When the reaction Sc(acac)3* → Sc(acac)2* + acac* on Al/Sc-terminated Al3Sc(111) precovered with 4.9 CH3 per nm² (2.03 nm² cell, acac: acetylacetonate) is calculated with rev-vdW-DF2 (remark: DFT didn't follow the whole path), the breaking Sc-O bond distance at the TS is 2.73 Å, the imaginary frequency of the transition state (magnitude, rigid slab) is 90 cm^-1, the net Bader charge of the adsorbate at the transition state is -2.35 e and the ZPE correction to the forward barrier is -0.01 eV.